Simulation summary

Within r2SCAN meta-GGA, Be4IrAl (F-43m) is found to have an electron effective mass of 0.20 m_e.

CaMgGeSiN₄ (No. 1) (superlattice period 2 + 2) was studied in r2SCAN meta-GGA, where its electron effective mass equals 0.32 m_e.

Within MS2, Al₂NbVO₈ (No. 216) (superlattice period 1 + 1) (remark: doubtful) is found to have an electron effective mass of 6.03 m_e.

Within DFT (PBEsol), BiNbO4 (Cmc21) (remark: doubtful) is found to have an electron effective mass of 0.77 m_e.

Within r2SCAN meta-GGA, AlSiP (No. 156) is found to have an electron effective mass of 0.34 m_e.

Within r2SCAN+D3(BJ), Al₂SeSCl₂ (No. 6) (remark: doubtful) is found to have an electron effective mass of 0.40 m_e.

3R-silver gallium oxide was studied in WC, where its electron effective mass equals 0.32 m_e.

Within r2SCAN meta-GGA, CsSbS₂ (No. 160) is found to have an electron effective mass of 0.25 m_e.

Within DFT (PBEsol), Ba₂H₂O₂BrCl (No. 156) (superlattice period 1 + 1) is found to have an electron effective mass of 0.39 m_e.

Hf₂SiGeO₈ (No. 119) (superlattice period 1 + 1) was studied in r2SCAN meta-GGA, where its electron effective mass equals 0.59 m_e.

Within DFT-LDA, SnO (tin monoxide) (No. 31) is found to have an electron effective mass of 0.34 m_e.

B₂AsP (No. 26) was studied in MGGAC, where its electron effective mass equals 0.30 m_e.

Within vdW-DF-cx, BaSr₂TeSe₂ (No. 9) (remark: doubtful) is found to have an electron effective mass of 0.35 m_e.

Within LAK, Sc₂InAlN₄ (No. 6) is found to have an electron effective mass of 0.28 m_e.

Ca₂MoWO₈ (No. 82) (superlattice period 1 + 1) was studied in AM05 (remark: doubtful), where its electron effective mass equals 3.71 m_e.

Within DFT (PBEsol), ZrSnO₄ (No. 65) (superlattice period 1 + 1) is found to have an electron effective mass of 0.36 m_e.

ScInN₂ (No. 31) (superlattice period 2 + 2) was studied in DFT (PBEsol), where its electron effective mass equals 0.34 m_e.

InBr (indium(I) bromide) (No. 225) was studied in HSE06 hybrid DFT, where its electron effective mass equals 0.29 m_e.

Within optPBE-vdW, Ga₄TeSeS₂ (No. 156) (superlattice period 2 + 2) is found to have an electron effective mass of 0.17 m_e.

fergusonite lutetium niobate (No. 15) was studied in r2SCAN meta-GGA, where its electron effective mass equals 1.78 m_e.

Within DFT (PBEsol), NaCuMnSe₂ (No. 156) is found to have an electron effective mass of 2.03 m_e.

Within DFT (PBEsol), LaCl₂I (No. 11) (remark: doubtful) is found to have an electron effective mass of 3.81 m_e.

Within rSCAN, Ga4P2AsSb (I-4) is found to have an electron effective mass of 0.09 m_e.

Within r2SCAN meta-GGA, ZnGa₂Se₄ (zinc gallium selenide) (No. 111) is found to have an electron effective mass of 0.16 m_e.